First-principles data

Crystal, Space group, Case, Theory, Result
beta-Sn3N4, P63/m, -, DFT-PBEsol, volume 16.5 Å³/atom
Al4TeSe2S, P31m, -, PBE+D3(BJ), volume 25.4 Å³/atom
RuCo3Si8, Cmmm, at 10 GPa, DFT-PBEsol, density of states within about 0.4 eV of the Fermi level 0.384 states/eV per atom
intermetallic Mo6GaAl, Pm-3, -, DFT-PBEsol, density of states within about 0.2 eV of the Fermi level 0.441 states/eV per atom